{"compound": "Zn2Sn3O8 (zinc tin oxide)", "space_group": "#12", "method": "DFT-r2SCAN", "root-mean-square displacement of Zn along one axis at 298 K [angstrom]": 0.080, "root-mean-square displacement of Sn along one axis at 298 K [angstrom]": 0.067, "root-mean-square displacement of O along one axis at 298 K [angstrom]": 0.078}
{"compound": "Ba4InSbO8", "space_group": "#65", "method": "DFT-r2SCAN", "root-mean-square displacement of Ba along one axis at 298 K [angstrom]": 0.084, "root-mean-square displacement of In along one axis at 298 K [angstrom]": 0.063, "root-mean-square displacement of Sb along one axis at 298 K [angstrom]": 0.058, "root-mean-square displacement of O along one axis at 298 K [angstrom]": 0.100}
{"compound": "HgIr2S4", "space_group": "Fd-3m", "method": "DFT-r2SCAN", "root-mean-square displacement of Hg along one axis at 298 K [angstrom]": 0.105, "root-mean-square displacement of Ir along one axis at 298 K [angstrom]": 0.060, "root-mean-square displacement of S along one axis at 298 K [angstrom]": 0.071}
{"compound": "Mg2ZnN2 (magnesium zinc nitride)", "space_group": "#139", "method": "DFT-r2SCAN", "root-mean-square displacement of Mg along one axis at 298 K [angstrom]": 0.074, "root-mean-square displacement of Zn along one axis at 298 K [angstrom]": 0.082, "root-mean-square displacement of N along one axis at 298 K [angstrom]": 0.075}
{"compound": "Pt-Cu compound PtCu7", "space_group": "#225", "method": "DFT-r2SCAN", "root-mean-square displacement of Pt along one axis at 298 K [angstrom]": 0.064, "root-mean-square displacement of Cu along one axis at 298 K [angstrom]": 0.080}
{"compound": "Cs3BAs2", "space_group": "#15", "method": "r2SCAN+rVV10", "root-mean-square displacement of Cs along one axis at 298 K [angstrom]": 0.180, "root-mean-square displacement of B along one axis at 298 K [angstrom]": 0.145, "root-mean-square displacement of As along one axis at 298 K [angstrom]": 0.170}
{"compound": "Ho2O2Se", "space_group": "#164", "method": "DFT-r2SCAN", "root-mean-square displacement of Ho along one axis at 298 K [angstrom]": 0.063, "root-mean-square displacement of O along one axis at 298 K [angstrom]": 0.074, "root-mean-square displacement of Se along one axis at 298 K [angstrom]": 0.071}